Simulation summary

| formula | space group | case | method | E_surf of the energetically preferred (111) termination in the O-rich limit [J/m2] | (111) work function (most stable termination, O-rich limit) [eV] |
|---|---|---|---|---|---|
| Bi2Ir2O7 | Fd-3m | face: (1 1 1), rich: O | DFT-r2SCAN | 0.77 | 5.72 |